First-principles data

Sc2CrF8 (C2/m, No. 12) / N12 / mean electron mass 3.21 m_e
beta-CuI (P-3m1, No. 164) / r2SCAN+D3(BJ) / mean electron mass 0.24 m_e; vs observed: CuI (cubic (Td)): electron mass 0.3 m_e (single crystal)
MgSn4ZnO6 (Cm, No. 8) / HSE06+D3 / mean electron mass 0.53 m_e
Rb2CaZn2Se2S2 (Cm, No. 8) / TASK / mean electron mass 0.53 m_e
Rb2NaMnH6 (P-3m1, No. 164) / r2SCAN meta-GGA / mean electron mass 1.29 m_e
Mo2SeTe3 (Cm, No. 8), isolated sheet, 1-layer-thick film / v2-sregTM / mean electron mass 0.60 m_e
Zn3CdSSe2Te (Pm, No. 6) / PBEsol+D3(BJ) / mean electron mass 0.09 m_e
In2PSb (I-42d, No. 122) / r2SCAN meta-GGA / mean electron mass 0.03 m_e
As4Te3S3 (Cm) / rev-vdW-DF2 (remark: doubtful) / mean electron mass 0.21 m_e
Rb4I3BrF4 (Amm2, No. 38) / r2SCAN-L / mean electron mass 0.97 m_e
GeBiTe3 (P-31m, No. 162), isolated sheet, 2 layers thick / rVV10 / mean electron mass 0.09 m_e
Y3GaSe6 (Cmc21) / r2SCAN meta-GGA / mean electron mass 0.70 m_e